When the gas-phase dissociation AlMe(SiMe3)⁺ → AlMe⁺ + SiMe3 is calculated with ωB97M-V//ωB97X-D3(BJ) (remark: not checked against measurements), the dissociation energy at 0 K is 3.51 eV.
When the reaction CCN* → CN* + C* on Si-terminated IrSi(011) (axes b < a < c) is calculated with harmonic transition-state theory on RPBE//rev-vdW-DF2, the log10 of the forward rate constant in s⁻¹ (200 °C) is -3.9, the log10 of the forward rate constant in s⁻¹ (300 °C) is -1.0, the log10 of the forward rate constant in s⁻¹ (400 °C) is 1.1 and the log10 of the backward rate constant in s⁻¹ (300 °C, per site at unit coverages) is 4.0.
When an O atom (bonded to 1 In and 3 Zn at 1.96 to 2.13 Å) in amorphous In-Ga-Zn-O (In:Ga:Zn = 2:1:2) (melt-quench model no. 2, without defects) is calculated with HSE06 on r²SCAN geometries (remark: such values missed their lab check; a learned potential made the glass), the quadrupole coupling C_Q of ¹⁷O is 1.58 MHz.
When O at the coincidence interface of Cu(111) with C-terminated 3C-SiC(-1-1-1) (one solute atom per 0.72 nm², matched at 13:9 surface cells, rotated by 13.9°, SiC strained by -1.4% and -1.4%) is calculated with DFT-r2SCAN (remark: this method missed its lab check; an idealized interface, with no sites tried inside the SiC; includes a transfer of charge that parted faces wouldn't have), the Rice-Wang change in the work of separation per solute atom (negative if embrittling) (solute on the SiC fracture surface) is -0.20 eV and the change in the work of separation per area (solute on the SiC fracture surface) is -0.04 J/m².
When Si–C bond cleavage by aqueous OH⁻ in the low-k organosilicate cluster model Si(OH)2F-CH3 (associative pathway, 3 additional explicit waters, etchant concentration 1 mol/L) is calculated with PBE0-D3(BJ)/SMD//B3LYP-D4 (remark: this method missed its lab check), the Gibbs energy of the reactant complex relative to the separated reactants (25 °C) is -15.3 kJ/mol, the Gibbs energy of the first transition state relative to the separated reactants (Si-O forms and H transfer, 25 °C) is 39.6 kJ/mol, the Gibbs energy of the intermediate relative to the separated reactants (adduct, 25 °C) is 9.0 kJ/mol, the Gibbs energy of the second transition state relative to the separated reactants (Si-C breaks and 2 H transfers, 25 °C) is 123.3 kJ/mol and the Gibbs energy of the product complex relative to the separated reactants (25 °C) is -100.4 kJ/mol.
When the electron-impact fragmentation of WF(OH) gas into the positive ion WF⁺ and the negative ion OH⁻ is calculated with r²SCAN-D4//ωB97X-D3(BJ) (remark: not checked against measurements; a ground state's spin is unsure), the thermochemical threshold energy at 0 K is 11.43 eV.
When gaseous MoCp(CO)3⁻ (singlet, anion of: tricarbonyl(cyclopentadienyl)molybdenum) is calculated with ωB97X-D3(BJ), the Hirshfeld charge on the Mo atom is 0.25 e, the Hirshfeld charge on the cyclopentadienyl ligand is -0.34 e and the Hirshfeld charge on each carbonyl ligand is -0.30 e.
We ran DFT-r2SCAN on an O atom (bonded to 1 In and 3 Zn; 2.52 Å from the defect) at an O vacancy (charge 0; the missing O was bonded to 2 In and 2 Zn; nearest metals Zn at 1.7 Å, In at 1.8 Å, In at 2.5 Å, Zn at 2.6 Å and Zn at 3.5 Å) in amorphous In-Ga-Zn-O (In:Ga:Zn = 1:1:2) (remark: such values missed their lab check; a learned potential made the glass) and found that its quadrupole coupling C_Q of ¹⁷O is 2.26 MHz and its field-gradient asymmetry η is 0.09.
When the aqueous equilibrium [B(OH)4]⁻ + C4H6O6 ⇌ [B(C4H4O6)(OH)2]⁻ + 2 H2O (ligand, in any protonation state: L-tartrate) is calculated with r²SCAN-D4/SMD//B3LYP-D4 with 12 explicit outer waters (remark: not checked against measurements, and ωB97M-V/SMD's mean absolute error on binding constants is 1.8 log units), the log10 of the equilibrium constant at 25 °C is 6.3.
We ran DFT-HSE06 on a Ge atom occupying a N lattice site in wurtzite GaN (spin-polarized, total moment 1 μB at charge state 0 and 0 μB at charge state -1) (remark: such values missed their lab check) and found that its relaxation energy (charge 0, from the geometry of charge -1) is 0.52 eV, its Huang Rhys factor (charge 0, from the geometry of charge -1) is 12, its effective phonon energy (charge 0, along the 0/-1 configuration coordinate) is 35 meV, its relaxation energy (charge -1, from the geometry of charge 0) is 0.55 eV, its Huang Rhys factor (charge -1, from the geometry of charge 0) is 12 and its effective phonon energy (charge -1, along the 0/-1 configuration coordinate) is 38 meV.
We ran ωB97M-V//ωB97X-D3(BJ) on the gas-phase dissociative electron attachment e⁻ + GeCl3(NHtBu) → GeCl2(NHtBu) + Cl⁻ (remark: not checked against measurements) and found that its thermochemical threshold energy at 0 K is 0.27 eV.
We ran rev-vdW-DF2 on the band of the rock of CH3 bonded to N (the 2nd highest in wavenumber of 3 such; 3 modes per cell) at the reacting site after the step SiMe3(NMe2) → SiMe3* + NMe2* on bare monoclinic HfO2(-111) (1.3 nm² cell) (remark: not checked against measurements; the product may have lower forms) and found that its infrared intensity (per cell, field normal to the surface) is 3.4 km/mol.